First-principles data

According to PBE, GePN3 (Amm2, no. 38) has a V/N of 12.1 Å³/atom.
According to GFN1-xTB (tight binding), B2NP (R3m, no. 160) ((11-20)-plane biaxial strain: +1.6%, cell clamped out of plane) has a total energy per atom referenced to zero strain of 8.056 meV atom⁻¹ and an average in-plane stress (tensile positive) of 8.704 GPa.
At the PBE level, Sc2YN3 (P-3m1, no. 164) (-0.8% [1-100] uniaxial strain) (remark: without LO-TO splitting) shows a highest-frequency Γ mode without LO–TO splitting of 602 cm^-1.
At the rVV10 level, AlB3N4 (Imm2, no. 44) shows a theoretical band gap E_g of 2.92 eV.